We ran r2SCAN meta-GGA on a neutral O vacancy (VO) in monoclinic dibismuth trisulfate [C2/c] and found that its change in net magnetic moment per vacancy is 0.00 Bohr magnetons.
When Sc11InAl12N24 [Pm] is calculated with HSE06 hybrid DFT, the volume per atom is 12.2 A^3/atom.
We ran the study of doping limits (r2SCAN, against HSE06's band edges) on BaBi2O6 [P-31m] and found that its n-type doping limit below the conduction band minimum is -1.14 eV.
When rhombohedral La3BiO6 [R-3] is calculated with HSE06 hybrid DFT, the calculated band gap Eg is 3.87 eV.
We ran HSE06 hybrid DFT on BaCaZnS3 [Pnma] and found that its calculated lowest direct bandgap is 3.22 eV, its mass density is 3.74 g cm⁻³ and its formation energy ΔEcp relative to the most competing phases is 20 meV per atom.
When the cubic Ta3Re(331) surface [Fm-3m] is calculated with r2SCAN meta-GGA, the workfunction is 4.27 eV.
When a neutral Y vacancy (VY) in orthorhombic Y4IrSi3 [Pmm2] (Y-rich) is calculated with r2SCAN meta-GGA, the energy of formation is 3.31 eV.
We ran r2SCAN meta-GGA on monoclinic Rb3GeS3 [C2/m] and found that its mass density is 3.20 g cm⁻³, its formation energy ΔEcp relative to the most competing phases is -16 meV per atom and its E_coh is 3.35 eV/atom.
We ran r2SCAN meta-GGA on a neutral Ca vacancy (VCa) in monoclinic NaCaPd2Si [C2] (Ca-rich) and found that its energy of formation is 2.73 eV.
When pyrochlore holmium dititanate is calculated with HSE06 hybrid DFT (remark: 4f levels left out), the calculated band gap Eg is 4.48 eV.
When rhombohedral Sr3LaNb3O12 [R3] is calculated with HSE06 hybrid DFT, the calculated band gap Eg is 4.82 eV.
When the orthorhombic V2B3(131) surface [Cmcm] is calculated with the study of adsorption in HSE06+D4 (starting from r2SCAN's structures), the energy of adsorption of hydrogen from D4-corrected HSE06 is -0.79 eV, the ΔE_ads(CO) at the HSE06-D4 level is -1.67 eV and the HSE06+D4 adsorption energy difference ΔE_H* − ΔE_CO* is 0.88 eV.